Calculated properties

Compound	Symmetry	Case	Functional	Remark	Result
wurtzite Al0.67Sc0.33N doped with 16.7% La on the cation sites	-	ε = +3% (biaxial), (0001) film, Al24Sc16La8N48 SQS supercell, collective wurtzite-to-wurtzite inversion via the layered-hexagonal geometry	HSE06 on r²SCAN+rVV10 geometries	-	calculated band gap (at the transition state) 2.02 eV
zinc blende GaN with Hf on 12.5% of the cation sites and compensating vacancies on 4.17% of the cation sites	-	stress-free, one quasi-random Ga40Hf6N48 cell	r²SCAN	the same calculation in HSE06 missed its lab check	calculated band gap (counting any defect levels) 1.69 eV
polar orthorhombic (Pca21) Hf0.5Zr0.5O2	-	film constrained in plane to the (111) net of the polar phase, biaxially strained by +2%, own lowest-energy orientation, alloy modeled by one Hf16Zr16O64 SQS	HSE06 on r²SCAN+rVV10 geometries	not checked against measurements	calculated band gap 5.65 eV
CaTiO3 (perovskite, 8 f.u. cell, 1 Ta in place of Ti, 1 N in place of O)	-	most favorable arrangement found, P1 symmetry, no external stress	r²SCAN+rVV10	not checked against measurements	calculated band gap 2.30 eV
Lu-doped layered hexagonal GaN (50% of cation sites, layers held flat)	-	relaxed lattice parameters and positions (zero stress), one Ga24Lu24N48 SQS, no configurational averaging	r²SCAN+rVV10	the same calculation in HSE06 missed its lab check	calculated band gap (counting any defect levels) 1.44 eV
vacancy-compensated Be-doped wurtzite AlN (Be on 18.8% of cation sites, vacancies on 6.25% of N sites)	-	relaxed lattice parameters and positions (zero stress), one Al39Be9N45 SQS, no configurational averaging	GGA-PBEsol	the same calculation in HSE06 missed its lab check	calculated band gap (counting any defect levels) 2.11 eV
a parallel bilayer of SnSe2 in AbC BcA stacking	-	sites lettered from the bottom, anions in capitals	HSE06 on r²SCAN+rVV10 geometries	not checked against measurements	calculated band gap 1.21 eV
ZrO2 (polar orthorhombic, No. 29) doped with Sc and V on 9.38% and 9.38% of the cation sites respectively	-	relaxed lattice parameters and positions (zero stress), one Zr26Sc3V3O64 SQS, no configurational averaging	r²SCAN+rVV10	not checked against measurements	calculated band gap (counting any defect levels) 2.02 eV
Mg-substituted polar orthorhombic Hf0.5Zr0.5O2 with Mg on 9.38% of cation sites and 4.69% of the O sites vacant to compensate it	-	relaxed lattice parameters and positions (zero stress), one Zr15Hf14Mg3O61 SQS, no configurational averaging	HSE	not checked against measurements	calculated band gap (counting any defect levels) 5.28 eV
tetragonal (P42/nmc) HfO2 co-doped with La on 6.25% and Si on 3.12% of the cation sites, with compensating vacancies on 1.56% of the O sites	-	relaxed lattice parameters and positions (zero stress), one Hf29La2SiO63 SQS, no configurational averaging	HSE	not checked against measurements; the tetragonal cell is distorted, and is tetragonal only on average	calculated band gap (counting any defect levels) 6.08 eV
wurtzite AlN with B on 8.33% of the cation sites	-	(0001) film at 0% biaxial strain, one quasi-random Al44B4N48 cell	r²SCAN	the same calculation in HSE06 missed its lab check	calculated band gap (counting any defect levels) 4.95 eV
vacancy-compensated Sc-doped Hf0.5Zr0.5O2 (monoclinic, P21/c) with 6.25% Sc on cation sites and 1.56% vacancies on O sites	-	film constrained in plane to the (001) net of the polar phase, biaxially strained by -3%, own lowest-energy orientation, alloy modeled by one Hf15Zr15Sc2O63 SQS	r²SCAN+rVV10	not checked against measurements	calculated band gap (counting any defect levels) 4.02 eV
polar orthorhombic (Pca21) HfO2	-	(011)-oriented film, -2% biaxial strain	HSE06 on r²SCAN+rVV10 geometries	not checked against measurements	calculated band gap 6.14 eV
polar orthorhombic (Pca21) ZrO2 with Ti on 6.25% of the cation sites	-	(001) film at -3% biaxial strain, one quasi-random Zr30Ti2O64 cell, uniform polarization reversal with oxygen crossing the cation planes, through Pbcm	HSE06 on r²SCAN+rVV10 geometries	-	calculated band gap (at the transition state) 4.79 eV
antipolar orthorhombic (Pbca) ZrO2 doped with 6.25 cat.% Gd, charge-compensated by oxygen vacancies on 1.56% of the O sites	-	film constrained in plane to the (001) net of the polar phase, biaxially strained by -1%, own lowest-energy orientation, alloy modeled by one Zr30Gd2O63 SQS	DFT-LDA	not checked against measurements; 4f levels left out	calculated band gap (counting any defect levels) 3.38 eV
wurtzite-structure ZnO	-	(0001)-oriented film, +1% biaxial strain	G0W0@r²SCAN on r²SCAN+rVV10 geometries	the same calculation in HSE06 missed its lab check; an electronic state is unsure	calculated band gap 3.09 eV
SrTiO3 with the perovskite structure	-	biaxially strained (001) film, ε = -3%, space group I4cm	r²SCAN+rVV10	not checked against measurements	calculated band gap 2.67 eV
Dy-substituted polar orthorhombic Hf0.5Zr0.5O2 with Dy on 18.8% of cation sites and 4.69% of the O sites vacant to compensate it	-	relaxed lattice parameters and positions (zero stress), one Hf13Zr13Dy6O61 SQS, no configurational averaging	HSE06 on r²SCAN+rVV10 geometries	not checked against measurements; the polar phase is strongly distorted; a more distorted form of the stress-free polar phase is lower; 4f levels left out	calculated band gap (counting any defect levels) 5.30 eV
SrTiO3 (perovskite, 4 f.u. cell, 1 La in place of Sr, 1 Al in place of Ti)	-	most stable configuration found, (001)-oriented film, -2% in-plane biaxial strain, P2 symmetry	DD-PBE0 on r²SCAN+rVV10 geometries	not checked against measurements; for one orientation of the dopants	calculated band gap 3.63 eV
sphalerite-structure GaN:(Li,Nb) with 8.33 at.% Li and 8.33 at.% Nb relative to all cations	-	relaxed lattice parameters and positions (zero stress), one Ga40Li4Nb4N48 SQS, no configurational averaging	HSE06 on r²SCAN+rVV10 geometries	this method missed its lab check	calculated band gap (counting any defect levels) 1.69 eV
rutile TiO2/HfO2 (110) superlattice	-	(m, n) = (1, 3) cation planes, stress σ = 0, SG Pm	GGA-PBEsol	not checked against measurements	calculated band gap 2.62 eV
wurtzite-structure Al0.75Sc0.25N with 6.25% cation-site occupancy by silicon and 2.08% charge-compensating metal-site vacancies	-	(0001) film, -3% biaxial strain, one Al32Sc12Si3N48 SQS	DFT-LDA	the same calculation in HSE06 missed its lab check	calculated band gap (counting any defect levels) 2.62 eV
tetragonal-phase HfO2 (P42/nmc) with substitutional nitrogen on 3.12% of the anion sublattice and 1.56% of oxygen sites left empty as compensating vacancies	-	Hf32O61N2 cell, energetically most favorable orientation of this phase when held to the polar phase's (111) plane at 0% equibiaxial strain	DFT-LDA	not checked against measurements; the tetragonal cell is distorted, and is tetragonal only on average	calculated band gap (counting any defect levels) 3.91 eV
antipolar orthorhombic (Pbca) HfO2 with Ti on 6.25% of the cation sites	-	clamped to the polar phase's (111) plane at -3% biaxial strain, in its own lowest orientation, one quasi-random Hf30Ti2O64 cell	HSE06 on r²SCAN+rVV10 geometries	not checked against measurements	calculated band gap (counting any defect levels) 4.85 eV
vacancy-compensated La-doped ZrO2 (monoclinic, P21/c) with 6.25% La on cation sites and 1.56% vacancies on O sites	-	film constrained in plane to the (111) net of the polar phase, biaxially strained by +3%, own lowest-energy orientation, alloy modeled by one Zr30La2O63 SQS	GGA-PBEsol	not checked against measurements	calculated band gap (counting any defect levels) 3.53 eV
Sc4C3 (scandium carbide)	I-43d	-	r²SCAN+rVV10//rev-vdW-DF2	on a k-mesh that can miss the band edges	calculated band gap 0.50 eV
Sc-substituted polar orthorhombic Hf0.5Zr0.5O2 with Sc on 12.5% of cation sites and 3.12% of the O sites vacant to compensate it	-	(001) film, +2% biaxial strain, one Hf14Zr14Sc4O62 SQS	HSE06 on r²SCAN+rVV10 geometries	not checked against measurements	calculated band gap (counting any defect levels) 5.17 eV
90° (101) domain wall with head-to-tail polarization in ferroelectric Pca2_1 ZrO2	-	a twin that exchanges a and c, by the operation (c,b,a)	r²SCAN+rVV10	not checked against measurements	calculated band gap (of a single domain, on the supercell's k-mesh) 4.40 eV; calculated band gap (with the walls, on the supercell's k-mesh) 4.28 eV; valence band maximum relative to that of a single domain 0.02 eV; ΔE_CBM (vs. single domain) -0.10 eV; size of the potential step across the wall 0.17 eV
layer-ordered Mg-substituted ZnO (layered hexagonal, no buckling allowed, 25 cation% Mg in total, all in alternate basal planes)	-	Zn36Mg12O48 periodic cell, no epitaxial constraint, relaxed lattice	HSE06 on r²SCAN+rVV10 geometries	this method missed its lab check	calculated band gap (counting any defect levels) 2.90 eV
vacancy-compensated Nd-doped ZrO2 (monoclinic, P21/c) with 6.25% Nd on cation sites and 1.56% vacancies on O sites	-	film constrained in plane to the (001) net of the polar phase, biaxially strained by +2%, own lowest-energy orientation, alloy modeled by one Zr30Nd2O63 SQS	HSE06 on r²SCAN+rVV10 geometries	not checked against measurements; 4f levels left out	calculated band gap (counting any defect levels) 4.90 eV
tetragonal Hf0.5Zr0.5O2 in P42/nmc with Y at 6.25% of the cation sites, compensating O vacancies at 1.56% and non-compensating O vacancies at 3.12% of the O sites	-	relaxed lattice parameters and positions (zero stress), one Hf15Zr15Y2O61 SQS, no configurational averaging	HSE06 on r²SCAN+rVV10 geometries	not checked against measurements	calculated band gap (counting any defect levels) 1.90 eV
Ti-site-substituted SrTiO3 in the perovskite structure (1 Zr per 4 f.u.)	-	coherently strained (001) film, biaxial ε_∥ = +3%, P1 symmetry	HSE06 on r²SCAN+rVV10 geometries	not checked against measurements; for one orientation of the dopants; its symmetry isn't settled	calculated band gap 4.23 eV